Simulation summary

Within r²SCAN+rVV10, a 180° ferroelectric domain wall lying in the (21-30) plane of wurtzite Al0.546Sc0.454N (an IDB* with a kink every 2½ cells, whose step moves those kinks, one random arrangement of 216 sites) is found to have a mean Al bond length inside a domain of 1.920 angstrom, a mean Sc bond length inside a domain of 2.094 angstrom, a mean bond length of Al at the wall of 1.923 angstrom and a mean bond length of Sc at the wall of 2.088 angstrom.

A Re-for-Si substitution in α-quartz SiO2 (net spin 1 μB at charge +2 and 2 μB at charge +1) was studied in r²SCAN, where its offset ΔQ of the potential energy curve minima for charge states +2 and +1 equals 2.39 amu^½ Å and its largest shift in atomic position between the relaxed +2 and +1 charge states equals 0.27 angstrom.

the reaction RuO(Cp)* → Ru(Cp)* + O* on Ru(10-15) was studied in optB88-vdW//rev-vdW-DF2 (remark: this method puts whole depositions too far uphill), where its ΔE_rxn (species adsorbed separately) equals -0.74 eV.

Within RPBE//rev-vdW-DF2, TiNF3 on the mixed nitrogen/titanium-terminated TiN (100) surface (remark: the same calculation in rev-vdW-DF2 missed its lab check) is found to have a formation energy w.r.t. Ti(s) + HF(g) + NH3(g) + H2(g) of -5.27 eV.

Within r²SCAN+rVV10, a free-standing (110) film of 4 cation layers cut from rutile (P42/mnm) SnO2 (2×1 cell, with 1 NH3 taken up on each face per 43 Å² cell) (remark: not checked against measurements) is found to have an effective CN in cation plane 1, numbered from the surface inward and averaged over both faces of 5.7 and an effective CN in cation plane 2, numbered from the surface inward and averaged over both faces of 6.0.

Within LAK on r²SCAN geometries, a Zn atom (bonded to 4 O; 3.64 Å from the defect) at an O vacancy (charge +2; the missing O was bonded to 4 In; nearest metals In at 2.1 Å, In at 2.5 Å, In at 2.6 Å, In at 2.7 Å and Zn at 3.6 Å) in amorphous In-Ga-Zn oxide (In:Ga:Zn = 2:1:1) (remark: such values missed their lab check; a learned potential made the glass) is found to have a nuclear quadrupole coupling constant C_Q of ⁶⁷Zn of 23.0 MHz.

bare non-crystalline Al2O3 was studied in HSE06 ΔSCF on r²SCAN+rVV10 geometries (remark: one small patch, and a learned potential made the glass; its calibration, in a metal, may not carry over), where its E_B(Al 2p3/2) (interior site ~4 Å deep, E_vac = 0, calibrated to one experimental line) equals 79.96 eV.

polar Pca2₁ Hf0.5Zr0.5O2 containing Sr on 3.12% of cation sites together with compensating O-site vacancies on 1.56% of O sites ((111) film at +2% biaxial strain, one quasi-random Zr16Hf15SrO63 cell, single domain, axis 1 the long one and 3 along the polarization as counted from fluorite) was studied in r²SCAN+rVV10 (remark: not checked against measurements), where its C11 equals 301 GPa, its C22 equals 363 GPa, its C33 equals 364 GPa, its C23 equals 112 GPa, its C13 equals 85 GPa and its C12 equals 111 GPa.

The band of the rock of SiH3 bonded to Si (2 modes per cell) at the reacting site after the step SiH4(g) → SiH3* + H* (at an adatom and the nearest rest atom (bare Si and bare Si)) on clean Si(111)-2×2 with adatoms (1.5 nm² cell) was studied in GGA-PBEsol (remark: not checked against measurements; the product may have lower forms), where its absolute IR intensity A per cell (E-field perpendicular to the surface) equals 0.0 km/mol.

Within a collision-limit estimate on ωB97M(2)//PBE0-D3(BJ), the gas-phase reaction PdBr2 → PdBr + Br (remark: not checked against measurements; a ground state's spin is unsure) is found to have an upper limit of log10 k∞ (k∞ in s⁻¹) at 200 °C of -4.4, an upper limit of log10 k∞ (k∞ in s⁻¹) at 300 °C of -0.9 and an upper limit of log10 k∞ (k∞ in s⁻¹) at 400 °C of 1.6.

N adatom on Mo(110) already carrying 10.7 O atoms/nm² (1.12 nm² cell) was studied in rev-vdW-DF2 (remark: the layer rearranges into a higher form than its reference, and a lower one may exist; the layer has a lower arrangement that the search missed), where its net QTAIM charge on the adsorbate equals -1.41 e, its Δφ on adsorption equals 0.13 eV and its maximum harmonic vibrational wavenumber of the adsorbate equals 728 cm-1.

Within r²SCAN, a Ga atom (bonded to 5 O at 1.85 to 2.00 Å) in amorphous InGaZnO4 of low density (4.75 g/cm³) (defect-free, quenched sample 1) (remark: such values missed their lab check; a learned potential made the glass) is found to have a ⁷¹Ga C_Q of 17.2 MHz and a quadrupolar asymmetry parameter η_Q of 0.33.

two CsCl-type NiAl(110) crystals separated by 11 atomic planes of rock-salt TaN(111) with Ta termination (listed from the bottom up, matched at 8:11:8 surface cells, strained by up to 2.4%, each crystal's close-packed rows turned from the last one's by 8° then 8°) was studied in r²SCAN (remark: an idealized interface; a layer is distorted or partly rebuilt; a lower structure may exist), where its interlayer distance between TaN and the upper NiAl equals 2.28 angstrom, its minimum N-Al distance at the interface between the TaN and the upper NiAl equals 3.56 angstrom, its minimum N-Ni distance at the interface between the TaN and the upper NiAl equals 3.44 angstrom, its minimum Ta-Al distance at the interface between the TaN and the upper NiAl equals 2.64 angstrom and its minimum Ta-Ni distance at the interface between the TaN and the upper NiAl equals 2.48 angstrom.

the fifth transition state in the aqueous cleavage of the Si-N bond of Si(NH2)2F-NHSiH3 (a cluster model of silicon nitride) by water (helped by NH3) (3 further explicit waters, etchant at 1 mol/L, associative path; at this point: Si-N breaks) was studied in B3LYP-D4/C-PCM, where its d(Si–N) for the bond to the leaving group equals 2.418 angstrom and its unsigned wavenumber of the imaginary mode equals 173 cm-1.

Within PBE0-D3(BJ)//ωB97X-D3(BJ), the gas-phase dissociation AlMe → Al + CH3 (remark: not checked against measurements) is found to have a bond dissociation energy at 0 K of 2.94 eV.

C14 TiZn2 (P63/mmc) was studied in optB88-vdW//rev-vdW-DF2 (remark: not checked against measurements), where its harmonic formation enthalpy at 298 K equals -0.186 eV per atom.

One Ar atom in glassy ZrO2 (at one cell's bottleneck, in a ring of 5 Zr and 5 O atoms, centred 1.74 Å from the nearest atom of the undisturbed glass, closest contact Ar to O 2.36 Å) was studied in transition-state theory on r²SCAN+rVV10 (remark: not checked against measurements; a learned potential made the glass; bonds of the glass change; a lower path may be missing; uncertain by an order of magnitude or more; a real film may be far more permeable), where its log₁₀[P/(mol m⁻¹ s⁻¹ Pa⁻¹)] (that cell, dilute gas, 25 °C) equals -114.2, its log₁₀[P/(mol m⁻¹ s⁻¹ Pa⁻¹)] (that cell, dilute gas, 200 °C) equals -77.4 and its log₁₀[P/(mol m⁻¹ s⁻¹ Pa⁻¹)] (that cell, dilute gas, 400 °C) equals -58.7.

Within PBE0-D3(BJ)/SMD//B3LYP-D4 with no outer waters and a literature proton hydration energy, the aqueous equilibrium [Cu(H3SiO4)(H2O)5]⁺ ⇌ [Cu(H3SiO4)(OH)(H2O)3] + H2O + H⁺ (ligand, in any protonation state: silicate) (remark: the same calculation in ωB97M-V/SMD missed its lab check; the method's mean absolute error on like measurements is 4.1 log units) is found to have a pKa value at 25 °C of 7.0.

dissociative attachment of an electron to an isolated BBr3(thf) molecule to give BBr2(thf) and an atomic bromine anion (thf: tetrahydrofuran) was studied in r²SCAN-D4//ωB97X-D3(BJ) (remark: not checked against measurements), where its thermochemical onset at 0 K equals 0.65 eV.

A C atom (bonded to H and 2 C, and to Ru of the surface; one of 2 alike) of intact adsorbed pyrrole on bare RuAl(110) (coverage 1.00 per nm²) was studied in RPBE ΔSCF on r²SCAN+rVV10 geometries (remark: its lab check passed, but had no case like this), where its binding energy E_b of the carbon 1s level with respect to the Fermi energy after calibration to one experimental line equals 284.15 eV.

Within DLPNO-CCSD(T)/CBS//B3LYP-D4 plus ωB97M-V/SMD solvation, the splitting of Si(OH)F2-OSiH3 (SiO2 model cluster) at the Si–O bond by H2O2 (its O–O bond remaining unbroken) under aqueous conditions (3 further explicit waters, etchant at 1 mol/L, associative path) (remark: this method missed its lab check) is found to have a relative free energy of the product complex (PC) at 25 °C, with the sum of the isolated reactants set to zero of 57.3 kJ mol⁻¹.

Within r²SCAN + spin-orbit coupling, hexagonal Pb3 Te1 Zr5 (P63/mcm) (r2SCAN structure) is found to have a resistivity–mean free path product for transport along a, constant-λ approximation of 61.7 ×10⁻¹⁶ Ω m², a ρ₀λ product along c (constant mean free path approximation) of 32.9 ×10⁻¹⁶ Ω m² and a ρλ product (constant mean free path, from the direction-averaged conductivity) of 47.8 ×10⁻¹⁶ Ω m².

Within GGA-PBEsol, the step running along the [1-11] direction on the (110) facet of Si2 W1 (C11b structure, unreconstructed, one layer high, from the vicinal (3 2 -1) surface with terraces 9.8 Å wide, second lowest-energy edge termination in PBEsol at midway chemical potentials, whose least coordinated atom is Si with 5 neighbours, with 1 more Si atom per period than the crystal and its terraces would have) is found to have a step relaxation energy per period (unrelaxed minus relaxed) of 106 meV, a broken-bond count per step-edge repeat length (terrace contribution subtracted, neighbour cut-off 3.13 Å) of 4, a period along the step edge of 4.52 angstrom and a step height h of 2.27 angstrom.

Within PBEsol on r²SCAN+rVV10 geometries, perovskite SrTiO3:C (1 C_Ti per 8 f.u.) (stress-free, space group P1, pseudocubic axes a ≤ b ≤ c) (remark: not checked against measurements) is found to have a mean Z*_aa(Sr) of 2.54 e, a site-averaged b-axis Born effective charge of strontium of 2.57 e, a mean cc component of the Born effective charge tensor of Sr of 2.57 e, a mean Z*_aa(Ti) of 6.28 e, a site-averaged b-axis Born effective charge of titanium of 6.29 e and a mean cc component of the Born effective charge tensor of Ti of 6.23 e.

H at an interstitial site in amorphous In-Zn oxide (In:Zn = 1:2 at. ratio) (156-atom sample no. 2) was studied in HISS + transition-state theory with r²SCAN prefactors (remark: a learned potential made the glass; the activation energy is too high, to judge by measurements; corrected for the glass's own relaxation), where its E_a of defect diffusion in charge state +1, 100–400 °C equals 1.42 eV and its lg(D_0 / cm² s⁻¹), charge state +1, Arrhenius fit over 100–400 °C equals -0.8.

Within r²SCAN with semicore states, an O atom (bonded to 2 In and 2 Zn at 2.02 to 2.20 Å) in non-crystalline In–Ga–Zn oxide with [In]:[Ga]:[Zn] = 5:1:6 (defect-free, quenched sample 4) (remark: such values missed their lab check; a learned potential made the glass) is found to have a ¹⁷O quadrupolar coupling constant C_Q of -3.40 MHz.

Within ωB97M-V/SMD//B3LYP-D4, the second transition state of Ge-O bond rupture in the wet etching of GeO2 by aqueous OH⁻ (cluster model Ge(OH)2F-OGe(OH)3) (3 further explicit waters, etchant at 1 mol/L, associative path; at this point: Ge-O breaks) is found to have a Wiberg bond order between the central Ge and the leaving O of 0.10, a net atomic charge of the germanium centre from intrinsic atomic orbitals of 1.80 e and a leaving-oxygen IAO charge of -1.01 e.

Within rev-vdW-DF2, TiCl4 adsorbate on a clean TiC(100) substrate (coverage 0.82 per nm², intact) is found to have a shortest bond from adsorbate Ti to surface C of 1.96 angstrom.

P-4m2 Si3Ge with 7.5×10²⁰ Te atoms/cm³ occupying 6.25% of the Ge positions (ordered alloy, periodic array of neutral dopants, at the undoped r2SCAN lattice, no spin-orbit coupling) was studied in LAK on r²SCAN geometries (remark: not checked against measurements), where its shift of the lowest split CBM level upon doping equals -0.348 eV, its spectral weight of the lowest CBM-derived level equals 78 %, its shift with doping of the next-to-lowest level of the split conduction band minimum (CBM) equals 0.221 eV and its spectral weight (split conduction band edge, 2nd-lowest level) equals 17 %.

a free pair of neutral barium and thallium atoms (lowest electronic state found, head-on collision, by centre-of-mass energy) was studied in scalar-relativistic r²SCAN (remark: not checked against measurements; lacks spin-orbit coupling, which matters here), where its r_min at 1 eV equals 2.439 angstrom, its r_min at 3 eV equals 2.263 angstrom, its r_min at 10 eV equals 1.962 angstrom, its r_min at 30 eV equals 1.653 angstrom and its r_min at 100 eV equals 1.322 angstrom.

A Mg-for-Mo substitution in tetragonal Mo1 Si2 (I4/mmm) was studied in RPBE (remark: not checked against measurements), where its E_f − E_f,min for Mg sites, Mo-rich limit bounded by zero native defect formation energy equals 5.43 eV, its E_f − E_f,min for Mg sites, Si-rich limit bounded by zero native defect formation energy equals 0.00 eV and its formation energy relative to the most stable Mg site, at the midpoint of the chemical potential range equals 1.41 eV.

Within GGA-PBEsol, polar Pca2₁ Hf0.5Zr0.5O2 containing Er on 18.8% of cation sites together with compensating O-site vacancies on 4.69% of O sites (stress-free, one quasi-random Hf13Zr13Er6O61 cell, single domain, axis 1 the long one and 3 along the polarization as counted from fluorite) (remark: not checked against measurements; a more distorted form of the stress-free polar phase is lower) is found to have a C11 of 332 GPa, a C22 of 370 GPa, a C33 of 358 GPa, a C23 of 126 GPa, a C13 of 106 GPa and a C12 of 136 GPa.